DFT results

Compound, Space group, System, Theory, Result
WNbSe3Te, "P3m1, trigonal", "Ta(Nb) center, substitution level 1/4", r2SCAN+D3(BJ), unit-cell edge length a 3.440 Å; c-axis length 13.13 Å; change in cell volume per atom 0.207 %
AlInSc2O6, "R3, rhombohedral", "W(In) center, substitution level 1/4", DFT-PBE, unit-cell edge length a 5.271 Å; c-axis length 14.13 Å; average bond length at the dopant site (6 nearest neighbors) 2.131 Å; change in cell volume per atom -0.815 %